Simulation summary

According to HSE, Ti incorporated in place of Hf in a stack of (010)-oriented monoclinic HfO2 between (110)-oriented molybdenum electrodes with 5.6 additional O per nm² (site in the monoclinic-phase HfO2 film with 7 O bonds, 3.2 Å from the electrode's outermost plane at interface 1, 9.4×10¹³ cm⁻²) (remark: one site in one model; a hybrid's energy for a metal is a doubtful reference; not checked against measurements) has a formation energy at the electrode's Fermi level (against hcp Ti and hcp Hf) of 1.35 eV.
According to GGA-PBEsol, interstitial B in a stack of orthorhombic Hf0.5Zr0.5O2 between TiN(111) electrodes with 5.6 more O per nm² (1.6 Å from the electrode's outer plane at interface 1, 6.3×10¹³ per cm²) (remark: one site in one model; the defect moves or rebonds away from this site; not checked against measurements) has a formation energy at the electrode's Fermi level (against α-rhombohedral B) of 1.04 eV.
According to HSE, Cl on C's site in a stack of monoclinic HfO2(001) between Ti3AlC(001) electrodes (0.8 Å inside the electrode from interface 1, at a site bonded to 6 Ti, 7.5×10¹³ per cm²) (remark: one site in one model; the defect moves or rebonds away from this site; includes a wider rearrangement of the stack; run without spin; not checked against measurements) has a formation energy at the electrode's Fermi level (against Cl2 molecules and graphite) of 1.97 eV.
According to GGA-PBEsol, C-substituted O site in an a-SiO2 stack with TaN(001) electrodes on both sides and 4.0 more O per square nanometre (d = 2.3 Å from the electrode's outermost plane, interface 1, 1 Si + 1 Ta coordination, 8.0×10¹³ cm^-2) (remark: one site in one model; its own relaxation would lower it; not checked against measurements) has a formation energy at the electrode's Fermi level (against graphite and O2 molecules) of 6.22 eV.
At the r²SCAN level, interstitial O in a stack of amorphous Al2O3 between Mo(110) electrodes with 6.2 more O per nm² (1.4 Å from the electrode's outer plane at interface 1, 8.9×10¹³ per cm²) (remark: one site in one model; the defect moves or rebonds away from this site; not checked against measurements) shows a formation energy at the electrode's Fermi level (against O2 molecules) of -4.77 eV.
According to LAK, O vacancy in amorphous Al2O3 stack with W(110) electrodes (site in the amorphous Al2O3 film with 4 Al bonds, 5.8 Å from the electrode's outermost plane at interface 1, 8.8×10¹³ cm⁻²) (remark: one site in one model; not checked against measurements) has a formation energy at the electrode's Fermi level (against O2 molecules) of 6.65 eV and a scavenging energy to move this site's O into the electrode (negative if favourable) (between the electrode's inner atoms) of 7.38 eV.
At the GGA-PBEsol level, N on O's site in a stack of amorphous HfO2 between W(110) electrodes (1.1 Å from the electrode's outer plane at interface 1, at a site bonded to 1 Hf + 3 W, 8.8×10¹³ per cm²) (remark: one site in one model; not checked against measurements) shows a formation energy at the electrode's Fermi level (against N2 molecules and O2 molecules) of 1.69 eV.
According to r²SCAN, O_N in the TiN(001)/a-Al2O3/TiN(001) stack with 5.2 excess O per nm² (N = 8.6×10¹³ cm⁻², inside the electrode at 4.3 Å from interface 1, first shell of 6 Ti) (remark: one site in one model; not checked against measurements) has a formation energy at the electrode's Fermi level (against O2 molecules and N2 molecules) of -1.61 eV.
According to r²SCAN, Al on N's site in a stack of monoclinic ZrO2(010) between TiN(001) electrodes (2.4 Å from the electrode's outer plane at interface 1, at a site bonded to 5 Ti, 9.2×10¹³ per cm²) (remark: one site in one model; the defect moves or rebonds away from this site; includes another atom's leaving its site; includes a wider rearrangement of the stack; not checked against measurements) has a formation energy at the electrode's Fermi level (against fcc Al and N2 molecules) of 2.89 eV.
According to r²SCAN, V_N in a TaN(001)/m-HfO2(001)/TaN(001) stack (N = 7.5×10¹³ cm⁻², inside the electrode at 4.2 Å from interface 1, first shell of 6 Ta) (remark: one site in one model; not checked against measurements) has a formation energy at the electrode's Fermi level (against N2 molecules) of 1.55 eV.
According to LAK, an N vacancy in a stack of monoclinic HfO2(010) between TiN(001) electrodes (4.2 Å inside the electrode from interface 1, at a site bonded to 6 Ti, 9.4×10¹³ per cm²) (remark: one site in one model; not checked against measurements) has a formation energy at the electrode's Fermi level (against N2 molecules) of 2.67 eV.
According to r²SCAN, the La_Hf substitutional defect in the TaC(001)/m-HfO2(001)/TaC(001) heterostructure (d = 2.6 Å from the electrode's outermost plane, interface 1, 1 C + 5 O coordination, 7.5×10¹³ cm^-2) (remark: one site in one model; includes another atom's leaving its site; not checked against measurements) has a formation energy at the electrode's Fermi level (against double hcp La and hcp Hf) of -0.37 eV.